Within rev-vdW-DF2//r²SCAN+rVV10, H2O adsorbed on a full inhibitor layer of ethanethiol (bound by EtSH → C2H5S* + ½ H2; 6.1 per nm²) on pristine W(110) (1.48 nm² cell) (remark: r2SCAN+rVV10 missed its lab check on layers' densities and losses) is found to have an adsorption energy for molecular (undissociated) adsorption, negative if favourable of -0.11 eV. Within r²SCAN+rVV10, the reaction 2 PC6H6O3* → PC6H6O2* + PC6H5O3* + HO* at a full inhibitor layer of phenylphosphonic acid (bound by PhPO3H2 → PC6H6O3* + ½ H2; 4.5 per nm²) on pristine TiN(100) (1.78 nm² cell) (remark: this method missed its lab check on layers' densities and losses; a higher saddle may lie on the way; other bonds change too) is found to have an activation barrier of 2.06 eV. The reaction O-H* + Hf(NMe2)4 → O-Hf(NMe2)3* + HNMe2 (Hf(NMe2)4 = tetrakis(dimethylamido)hafnium) at a full inhibitor layer of (dimethylamino)dimethyl(octyl)silane (bound by SiMe2(nOct)(NMe2) + H* → SiC10H23* + C2H7N; 2.8 per nm²), less one molecule per cell, on amorphous SiO2 with 4.1 OH/nm² (1.45 nm² cell, gas at 10 Pa) was studied in transition-state theory on r²SCAN+rVV10 (remark: not checked against measurements; one patch of a glass that a learned potential made; the reference layer relaxed to a lower form; the slab has a lower form; with estimated vibrations), where its Arrhenius activation energy of the reaction from the adsorbed state at 250 °C equals 0.60 eV, its log10 of the first-order pre-exponential factor for reaction of the adsorbed species in s⁻¹ at 250 °C equals 8.9, its log10 of the rate constant from the adsorbed state in s⁻¹ at 250 °C equals 3.1, its log10 of the reverse rate constant in s⁻¹ at 250 °C equals 2.0 and its log10 of the reactive sticking coefficient at 250 °C equals -8.8. Within r²SCAN+rVV10, tetrakis(tert-butoxo)hafnium adsorbed on a full inhibitor layer of (dimethylamino)trimethylsilane (bound by SiMe3(NMe2) → SiC5H14N* + ½ H2; 1.9 per nm²) on bare Ru(0001) (1.57 nm² cell) (remark: not checked against measurements) is found to have an adsorption energy for molecular (undissociated) adsorption, negative if favourable of -0.80 eV. The reaction Ru(EtCp)* + H2 → RuH* + EtCpH on amorphous MoO3 with 4.1 OH per nm² (a model of molybdenum's native oxide), carrying the product of O-H* + Ru(EtCp)(dmpd) → O-Ru(EtCp)* + Hdmpd (1.46 nm² cell) was studied in optB88-vdW//r²SCAN+rVV10 (remark: not checked against measurements; one patch of a glass that a learned potential made; the precursor's own reaction is doubtful), where its net reaction energy with reactants and products at infinite separation equals 2.35 eV. Within transition-state theory on ωB97M-V//r²SCAN+rVV10, the reaction [C6H5N]H* + Y(MeCp)3 → [C6H5N]Y(MeCp)2* + MeCpH (Y(MeCp)3 = tris(methylcyclopentadienyl)yttrium) at a full inhibitor layer of aniline (bound by aniline + OH* → C6H6N* + H2O; 4.2 per nm²), less one molecule per cell, on amorphous HfO2 with 6.7 OH/nm² (1.19 nm² cell, gas at 10 Pa) (remark: not checked against measurements; an unconfirmed saddle; one patch of a glass that a learned potential made; with estimated vibrations) is found to have an Arrhenius activation energy of the reaction from the adsorbed state at 250 °C of 2.32 eV, a log10 of the rate constant from the adsorbed state in s⁻¹ at 250 °C of -11.2, a log10 of the reverse rate constant in s⁻¹ at 250 °C of 2.1 and a log10 of the reactive sticking coefficient at 250 °C of -19.3. The reaction MoF6 → MoF5* + F* at a full inhibitor layer of 3-hexyne (bound by hexyne → C6H9* + ½ H2; 3.3 per nm²) on bare Mo(110) (1.54 nm² cell) was studied in r²SCAN+rVV10 (remark: not checked against measurements), where its ΔE_rxn (separated reactants → adsorbed products) equals -2.46 eV. Within r²SCAN+rVV10, RuO4 adsorbed on Cu(100) + ½ ML Cl (4-fold hollow, c(2×2)) (1.01 nm² cell) is found to have a supercell dipole moment change due to adsorption, positive when the positive end points to the vacuum of -0.27 e Å, a ΔΦ of 0.48 eV, a ΔE_ZPE of adsorption of 0.00 eV and an entropy change on adsorption (harmonic approximation, 250 °C, 1 bar) of -130 J/(mol K). Within r²SCAN+rVV10, the reaction C11H19O2* + H2O → Hthd + OH* at a full inhibitor layer of 2,2,6,6-tetramethyl-3,5-heptanedione (enol) (bound by Hthd + NH2* → C11H19O2* + NH3; 1.7 per nm²) on amorphous Si3N4 with 4.3 NH2 and 4.3 NH per nm² (1.16 nm² cell) (remark: one patch of a glass that a learned potential made; the slab has a lower form) is found to have a QTAIM charge of the reacting Si atom at the transition state of 3.17 e and a QTAIM charge of the reacting H atom at the transition state of 0.66 e. The reaction O-H* + Ru(EtCp)2 → O-Ru(EtCp)* + EtCpH (Ru(EtCp)2 = bis(ethylcyclopentadienyl)ruthenium) on OH-terminated wurtzite ZnO(0001) with a bridging hydroxyl density of 5.6 nm⁻² (1.08 nm² cell) was studied in r²SCAN+rVV10 (remark: not checked against measurements; the polar slab has an unscreened field), where its ΔE_rxn (separated reactants → adsorbed products) equals 0.21 eV, its net reaction energy with reactants and products at infinite separation equals 1.40 eV and its energy cost of desorbing the volatile by-product equals 1.19 eV. Within rev-vdW-DF2//r²SCAN+rVV10, the reaction O-H* + Ru(EtCp)2 → O-Ru(EtCp)* + EtCpH (Ru(EtCp)2 = bis(ethylcyclopentadienyl)ruthenium) at a full inhibitor layer of bis(dimethylamino)dimethylsilane (bound by SiMe2(NMe2)2 + H* → SiC4H12N* + C2H7N; 1.9 per nm²) on disordered RuO2 layer on Ru(0001), with 3.8 OH per nm² (a model of ruthenium's native oxide) (1.57 nm² cell) (remark: not checked against measurements; a spectator ligand has slipped on or left its metal; its electronic state is in doubt; one patch of a glass that a learned potential made) is found to have an energy of the transition state with respect to the separated reactants of 2.04 eV, an activation energy from the adsorbed state of 2.72 eV, a ΔE_TS, inhibited minus uninhibited surface, each at its best site of 1.59 eV and a ΔE_rxn (separated reactants → adsorbed products) of 2.17 eV. Within transition-state theory on HSE06-D3(BJ)//r²SCAN+rVV10, the reaction O-H* + MoCl5 → O-MoCl4* + HCl at a full inhibitor layer of octylphosphonic acid (bound by OctPO3H2 → OctPO3H2*; 4.5 per nm²), less one molecule per cell, on amorphous Al2O3 with 7.2 OH/nm² (1.11 nm² cell, gas at 10 Pa) (remark: not checked against measurements; from a constrained structure, not a true saddle; one patch of a glass that a learned potential made; the reference layer relaxed to a lower form; the slab has a lower form; the true top may be higher; with estimated vibrations) is found to have a log10 of the rate constant from the adsorbed state in s⁻¹ at 400 °C of 0.1. Within transition-state theory on HSE06-D3(BJ)//r²SCAN+rVV10, H2 adsorbed on wurtzite CoO(0001) with 5.7 bridging OH per nm² (a model of cobalt's native oxide), carrying the product of O-H* + Mo(NtBu)2(NMe2)2 → O-Mo(NtBu)2(NMe2)* + HNMe2 (1.40 nm² cell) (remark: not checked against measurements; the reference surface relaxed to a lower form) is found to have a log10 of the first-order rate constant for molecular desorption in s⁻¹ at 150 °C of 12.4, a log10 of the first-order rate constant for molecular desorption in s⁻¹ at 250 °C of 12.4, a log10 of the first-order rate constant for molecular desorption in s⁻¹ at 350 °C of 12.3 and a log10 of the first-order rate constant for molecular desorption in s⁻¹ at 450 °C of 12.3. H2O adsorbed on a full inhibitor layer of butylphosphonic acid (bound by BuPO3H2 + H* → PC4H10O3* + H2; 5.1 per nm²) on dimerized Si(100)-(2×1) surface saturated with one H atom per dimer atom (1.18 nm² cell) was studied in transition-state theory on ωB97M-V//r²SCAN+rVV10 (remark: r2SCAN+rVV10 missed its lab check on layers' densities and losses), where its activation energy of non-dissociative desorption at 250 °C (Arrhenius) equals 0.36 eV, its log10 of the first-order rate constant for molecular desorption in s⁻¹ at 150 °C equals 11.9 and its log10 of the first-order rate constant for molecular desorption in s⁻¹ at 250 °C equals 12.8. Within transition-state theory on r²SCAN+rVV10, the reaction [C2H5O]* + HfCl4 → Cl* + [C2H5O]HfCl3 at a full inhibitor layer of ethanol (bound by EtOH → C2H5O* + ½ H2; 5.4 per nm²), less one molecule per cell, on pristine Co(0001) (1.47 nm² cell, gas at 10 Pa) (remark: not checked against measurements; other bonds change too; the reference layer relaxed to a lower form; with estimated vibrations) is found to have a log10 A (s⁻¹) for desorption of the gaseous product at 250 °C of 19.3 and a log10 of the desorption rate constant of the gaseous product in s⁻¹ at 250 °C of 10.3. Tricarbonyl(trimethylenemethane)ruthenium adsorbed on a full inhibitor layer of aniline (bound by aniline + OH* → C6H6N* + H2O; 3.3 per nm²), less one molecule per cell, on La2O3(0001) (hexagonal, hydroxylated, 10.0 OH/nm²) (1.20 nm² cell) was studied in r²SCAN+rVV10 (remark: not checked against measurements; the slab has a lower form; the surface has many forms, and lower ones may exist), where its adsorption energy for molecular (undissociated) adsorption, negative if favourable equals -0.81 eV.